ZnCoPuO₆ [P3̄1c]; HSE06; sizes of the largest moments within atomic spheres (Pu) 1.38 μB; sizes of the largest moments within atomic spheres (O) 0.10 μB
K₂AgCr₂O₈·2H₂O [P1̄]; HSE06; sizes of the largest moments within atomic spheres (Ag) 0.55 μB